Calculated properties

ωB97X-D3(BJ) gives the transition state of the gas-phase oxygen transfer MoCp2 + N2O → MoOCp2 + N2 (singlet path) (remark: spin-contaminated) an imaginary frequency magnitude of 548 1/cm, a Mo···N separation in the shorter of the additional bonds joining the reactants of 2.19 Å, a Mayer bond order of the shorter additional Mo-N bond between the two reactants of 0.53, a d(Mo–N) of the longer extra bond linking the two reactants of 2.67 Å, a Mo–N Mayer bond order (longer extra bond linking the reactants) of 0.13 and a Σq_Hirshfeld (atoms of reactant 1) of 0.59 e.
ωB97X-D3(BJ) gives the transition state for gas-phase ligand exchange between GaF3 and SiH2Cl2 to give GaClF2 and SiH2ClF (singlet path) an imaginary frequency magnitude of 169 1/cm and a Σq_Hirshfeld (atoms of reactant 1) of -0.09 e.
ωB97X-D3(BJ) predicts that the gas-phase abstraction TS for SiH3N(CH3)2 + H → SiH2N(CH3)2 + H2 (doublet path) has an imaginary frequency magnitude of 804 1/cm, a Σq_Hirshfeld (atoms of reactant 1) of 0.05 e and an α minus β electron population on the first reactant's atoms of 0.34.
ωB97X-D3(BJ) gives the transition state of the gas-phase abstraction Ru(PhEt)(chd) + H → Ru(cyclo[C(CH2CH2)CHCHCHCHCH])(chd) + H2 (doublet path; PhEt: ethylbenzene, chd: 1,3-cyclohexadiene) an imaginary frequency magnitude of 1343 1/cm, a Σq_Hirshfeld (atoms of reactant 1) of 0.03 e and an α minus β electron population on the first reactant's atoms of 0.61.
ωB97X-D3(BJ) gives the transition state of the gas-phase reaction Hf(CH3)2Cp2 + Si(O)(OSiH3)2 → Hf(OSi(OSiH3)2(cyclo[CHCHCHCHCH]))(CH3)2Cp (singlet path; second reactant: a molecular model of a silanone, which is an Si=O; surface modeled: silica) an imaginary frequency magnitude of 70 1/cm and a Σq_Hirshfeld (atoms of reactant 1) of -0.01 e.
ωB97X-D3(BJ) predicts that the TS of the silylation SiHCl3(g) + Si2H6(g) → SiH3SiHCl2(g) + SiH3Cl(g) (singlet path) has an imaginary frequency magnitude of 274 1/cm, a Si-Si bond length, additional bond between the reaction partners of 2.74 Å, a MBO(Si–Si) for the extra bond between the two reactants of 0.31 and a Σq_Hirshfeld (atoms of reactant 1) of -0.17 e.
ωB97X-D3(BJ) predicts that the [Al(CH3)3···SiH(OSiH3)3]‡ transition state on the gas-phase pathway to AlH(CH3)2 + Si(CH3)(OSiH3)3 (singlet path; second reactant: a molecular model of a hydride; surface modeled: silica) has an imaginary frequency magnitude of 116 1/cm, a length of the additional Al-Si bond between the two reactants of 2.61 Å, a Mayer bond order (MBO) of the additional Al–Si bond linking the reactants of 0.29 and a Σq_Hirshfeld (atoms of reactant 1) of 0.13 e.
ωB97X-D3(BJ) predicts that the transition state of the gas-phase ligand exchange Rh(C2H4)2Cp + Al(CH3)3 → Rh(C2H4)2(CH3) + Al(CH3)2Cp (singlet path, step 1 of 2) has an imaginary frequency magnitude of 121 1/cm and a Σq_Hirshfeld (atoms of reactant 1) of 0.25 e.